1. hexagonal WO₃ [P6/mmm, no. 191], at 6 GPa: LDA direction-averaged hole mass mh (harmonic mean) 1.825 m_0
2. InGaSe2 [P-6m2]: LDA direction-averaged hole mass mh (harmonic mean) 0.138 m_0